First-principles data

PBEsol predicts that LiNiIrH7 (lithium nickel iridium hydride) (R3m) has an enthalpy of formation of -0.10 eV/atom.
r2SCAN predicts that BeTh(BO3)2 (C2/c) has an enthalpy of formation of -3.17 eV/atom.
r2SCAN predicts that BaTaNbO6 (barium tantalum niobium oxide) (P3c1) has an enthalpy of formation of -3.19 eV/atom.
r2SCAN+rVV10 predicts that Cs2ZnGeCl6 (R3m) has an enthalpy of formation of -1.70 eV/atom.
r2SCAN+rVV10 gives Zn(NH3)CN2 (P2_1/c) an enthalpy of formation of -0.27 eV/atom.
HSE06 predicts that LiHg2TaF8 (C2/c) has an enthalpy of formation of -2.66 eV/atom.
r2SCAN+rVV10 predicts that RbF3 (R-3m) has an enthalpy of formation of -1.62 eV/atom.
r2SCAN gives Na3Sc7S12 (C2/m) an enthalpy of formation of -2.08 eV/atom.
r2SCAN+rVV10 predicts that CsInBr3 (cesium indium bromide) (P2_1/c) has an enthalpy of formation of -1.39 eV/atom.
PBE gives ScRh6P4 (scandium rhodium phosphide) (P-6m2) an enthalpy of formation of -0.88 eV/atom.
PBE predicts that CuPtTe3 (copper platinum telluride) (R3m) has an enthalpy of formation of -0.22 eV/atom.
r2SCAN predicts that AuThN (gold thorium nitride) (P4/nmm) has an enthalpy of formation of -1.42 eV/atom.
r2SCAN predicts that BeP (beryllium phosphide) (I4/mmm) has an enthalpy of formation of -0.27 eV/atom.
r2SCAN predicts that ScH (scandium hydride) (Fm-3m) has an enthalpy of formation of -0.36 eV/atom.
r2SCAN gives KReO4(CO2) (C2) an enthalpy of formation of -1.77 eV/atom.
r2SCAN gives CsRbPb2F6 (cesium rubidium lead fluoride) (Amm2) an enthalpy of formation of -2.69 eV/atom.